amorphous InGaZnO4 with a low mass density of 5.53 g cm⁻³, O atom (bonded to 1 Ga and 2 Zn; 3.58 Å from the defect) at interstitial H (charge +1; as a hydroxyl; nearest metals Zn at 2.5 Å, Zn at 2.5 Å, In at 2.8 Å, Zn at 3.4 Å and In at 3.5 Å)
functional: LAK on r2SCAN geometries
remark: such values missed their lab check; a learned potential made the glass
nuclear quadrupole coupling constant C_Q of ¹⁷O: 5.01 MHz